Computed values

When Ge2In2O5 (P-3m1) (on the lattice of Ge2Ga2O5) is calculated with rev-vdW-DF2, the directional harmonic mean hole mass ⟨1/mh*⟩⁻¹ is 0.754 m₀.

When AlInO3 (R3c, #161) (under uniaxial strain of +1.5% in the [1-100] direction, other dimensions fixed) is calculated with DFT (PBEsol), the theoretical VBM–CBM gap is 2.30 eV.

We ran B3LYP on In5GaP6 (P3m1) and found that its theoretical VBM–CBM gap is 1.43 eV.

We ran SevenNet-0 (machine-learned potential) on MnOsTi2 (Fm-3m, #225) (at p = 6 GPa) (remark: without LO-TO splitting) and found that its ω_max(Γ) is 260 cm^-1.